{"formula": "monoclinic hafnium dioxide", "case": "Sn_Hf–Ti_Hf, charge -1, spin 1/2, about C1 symmetry, nucleus: Ti with 7 O at 2.02 to 2.28 Å, part of the defect and with the most spin", "xc": "DD-PBE0 on HSE06 geometries", "remark": "not checked against measurements", "⁴⁷Ti quadrupolar coupling constant [MHz]": -65.6}
{"formula": "rutile titania", "case": "Mn_Ti, charge -2, spin 5/2, about D2h symmetry, nucleus: Ti with 6 O at 1.87 to 1.99 Å, 3.56 Å from the atom with the most spin, mean of 4 alike", "xc": "DD-PBE0 on HSE06 geometries", "remark": "not checked against measurements", "⁴⁷Ti quadrupolar coupling constant [MHz]": -26.3}
{"formula": "4H-carborundum", "case": "Sc_Si–Ti_Si, 4H polytype, charge 0, spin 1/2, on the quasi-cubic site of Si and the quasi-cubic site of Si, about C1 symmetry, nucleus: Ti with 4 C at 1.93 to 2.02 Å, part of the defect, 5.13 Å from the atom with the most spin", "xc": "DFT-HSE06", "remark": "not checked against measurements", "⁴⁷Ti quadrupolar coupling constant [MHz]": -17.5, "η": 0.67}
{"formula": "hafnium zirconate", "sg": "Pc", "case": "Ti_Hf–Y_Hf, polar orthorhombic phase, Hf and Zr in alternate (001) planes, charge 0, spin 1/2, about C1 symmetry, nucleus: Ti with 7 O at 1.87 to 2.35 Å, part of the defect, 2.14 Å from the atom with the most spin", "xc": "r2SCAN on HSE06 geometries", "remark": "not checked against measurements; a lower, rearranged state exists", "⁴⁷Ti quadrupolar coupling constant [MHz]": 35.8}
{"formula": "MgO", "sg": "Fm-3m", "case": "B on Mg's site next to Ti on Mg's site, charge -1, spin 1, about Cs symmetry, nucleus: Ti with 6 O at 2.08 to 2.28 Å and 1 B at 2.17 Å, part of the defect and with the most spin", "xc": "DFT-HSE06", "remark": "not checked against measurements", "⁴⁷Ti quadrupolar coupling constant [MHz]": -37.5, "η": 0.52}